Calculated properties

beta-Si₃N₄, platinum-on-silicon substitution by DFT (r2SCAN) => Pt–N nearest-neighbour bond length for charge +2 1.84 angstrom, Pt dopant offset from the lattice site at q = +2 0.28 angstrom, Pt–N nearest-neighbour bond length for charge +1 1.87 angstrom, Pt dopant offset from the lattice site at q = +1 0.34 angstrom, Pt–N nearest-neighbour bond length for charge -3 2.02 angstrom, Pt dopant offset from the lattice site at q = -3 0.57 angstrom